Computed values

Formula; Space group; Case; Functional; Remark; ⁹¹Zr anisotropic hyperfine coupling constant b (A∥ = a + 2b) [MHz]
monoclinic zirconia; P21/c, monoclinic; nitrogen at an interstitial site, charge +2, spin 1/2, about C1 symmetry, nucleus: Zr with 7 O at 2.03 to 2.28 Å, 2.96 Å from the atom with the most spin; hybrid DFT (HSE06); the isotropic part lacks core polarization; -1.89